## rhombohedral AuTaN2 (space group R-3m, #166)
DFT-r2SCAN results
effective mass of electrons: 0.32 m₀

## KLiTa2O6 (space group R3)
DFT (LDA) results
effective mass of electrons: 0.91 m₀

## monoclinic ZnN4H8Br2 (space group C2/m, #12), +1% biaxial strain in the (001) plane
DFT (LDA) results
effective mass of electrons: 0.56 m₀

## monoclinic Mg5Zn3S4Se4 (space group Cm, #8), on the lattice of Cd5Zn3S4Se4
DFT-PBEsol results
effective mass of electrons: 0.18 m₀